DFT results

SrCa4CdS6 (C2/m) by r2SCAN meta-GGA → formation enthalpy -2.2 eV/atom
Ba-La-Cu compound BaLa₂Cu (P4mm) by WC → formation enthalpy 0.0 eV/atom
Y-Mo compound YMo₅ (P4/mmm) by PET-MAD-S 1.6 (machine-learned potential) → formation enthalpy 0.2 eV/atom
Pb5Sn2S5Se2 (R3m) by SCAN+rVV10 (remark: doubtful: it includes the strain energy of another functional's geometry) → formation enthalpy -0.5 eV/atom
HfTiC2 (Pmmn) by r2SCAN meta-GGA → formation enthalpy -1.0 eV/atom
Al2B3P5 (Imm2) by DFT-LDA (remark: doubtful: it includes the strain energy of another functional's geometry) → formation enthalpy -0.3 eV/atom
hafnium aluminum phosphide Hf₄AlP (I422) by WC → formation enthalpy -0.7 eV/atom
Ca2Ag (I4/mmm) by r2SCAN meta-GGA → formation enthalpy -0.2 eV/atom
strontium molybdenum tungsten oxide Sr₂MoWO₈ (I4̄) by WC (remark: doubtful: it includes the strain energy of another functional's geometry) → formation enthalpy -2.7 eV/atom
Fe-Pt-Cu compound FePt₂Cu (P4/mmm) by RPA@PBEsol (remark: doubtful: it includes the strain energy of another functional's geometry) → formation enthalpy -0.3 eV/atom
HfMoS4 (Pm) by DFT-LDA → formation enthalpy -1.2 eV/atom
Sc-Pd-Mg compound Sc₃Pd₂Mg (P4/mmm) by r2SCAN meta-GGA → formation enthalpy -0.6 eV/atom
SrPbWMoO8 (I-4) by r2SCAN meta-GGA → formation enthalpy -2.4 eV/atom
Rb₅AgC₂O₆F₂ (Pm) by r2SCAN meta-GGA → formation enthalpy -1.9 eV/atom
SnPbC₃Si₃ (Pm) by SOGGA → formation enthalpy 0.6 eV/atom
ordered TiS₀.₂₅Se₁.₇₅ (P3m1) by DFT-LDA (remark: doubtful: it includes the strain energy of another functional's geometry) → formation enthalpy -1.1 eV/atom
Mg-Ru-In compound Mg₂Ru₃In (Cmmm) by HSE06 hybrid DFT → formation enthalpy 0.2 eV/atom
lead cadmium selenide PbCd₃Se₄ (I4̄2m) by SevenNet-0+D3(BJ) (machine-learned potential) → formation enthalpy -0.5 eV/atom
Y-Ni-Ag compound Y₂NiAg (Amm2) by r2SCAN meta-GGA → formation enthalpy -0.3 eV/atom
Ba₂AlTaO₆ (barium aluminum tantalate) (Fm3̄m) by MACE-MPA-0+D3(BJ) (machine-learned potential) → formation enthalpy -3.2 eV/atom
W₂TiSe₄Te₂ (P3m1) by r2SCAN+rVV10 → formation enthalpy -0.6 eV/atom
Cd₃Al₃Sb₂AsSe₃ (Cm) by PET-MAD-S 1.6 (machine-learned potential) → formation enthalpy -0.6 eV/atom
La-Ag-In compound LaAg₃In₂ (Cmmm) by DFT (PBEsol) → formation enthalpy -0.3 eV/atom
ordered VS₁.₅Se₀.₅ (Pm) by OFR2 (remark: doubtful: it includes the strain energy of another functional's geometry) → formation enthalpy -1.0 eV/atom
Ta-Hf-W-Mo compound TaHfWMo (F4̄3m) by r2SCAN meta-GGA → formation enthalpy 0.0 eV/atom
SiSTe (P21/c) by BEEF-vdW → formation enthalpy -0.4 eV/atom
ordered MoS₁.₅Se₀.₅ (Pm) by rVV10 → formation enthalpy -0.7 eV/atom
Ti₃VMo₂Ru₂N₄ (C2) by DFT (PBEsol) (remark: doubtful: it relaxed to a cell whose proportions differ from the given one's by over 8%) → formation enthalpy -0.8 eV/atom
strontium tin antimonide SrSn₂Sb₂ (R3̄m) by r2SCAN meta-GGA → formation enthalpy -0.4 eV/atom
vanadium bismuth oxide VBiO₅ (C2/c) by HSE06 hybrid DFT → formation enthalpy -1.5 eV/atom
cesium rubidium sodium phosphide Cs₃RbNa₂P₂ (P3m1) by DFT-LDA (remark: doubtful: it includes the strain energy of another functional's geometry) → formation enthalpy -0.3 eV/atom
ordered Ga₀.₈Al₀.₂ (C2/m) by r2SCAN meta-GGA → formation enthalpy 0.1 eV/atom